Computed values

1. tetragonal Al3 Ru2 (space group I4/mmm, No. 139), S_i migration, S surrounded by 2 Al and 3 Ru at the rate-determining saddle point for three-dimensional diffusion: r2SCAN meta-GGA ħω of S (softer of two modes perpendicular to the path, fixed host) 52 meV, vibrational quantum of S for the higher of two modes orthogonal to the reaction coordinate (rigid host) 66 meV
2. W (space group Pm-3n), S migration by the interstitial mechanism, at the highest saddle for diffusion in three dimensions, S next to 5 W: r2SCAN meta-GGA ħω of S (softer of two modes perpendicular to the path, fixed host) 39 meV, vibrational quantum of S for the higher of two modes orthogonal to the reaction coordinate (rigid host) 79 meV
3. cubic AuAl2 (purple plague) (space group Fm-3m, No. 225), S_i, ground-state site, S displaces host Au from its site, 4-fold Al coordination, ejected Au off the lattice: r2SCAN meta-GGA S LVM energy (lowest of 3 modes, fixed host) 25 meV, S vibrational energy ħω (middle of three modes, frozen host lattice) 25 meV, vibrational quantum hν of S in a rigid host (stiffest of three modes) 27 meV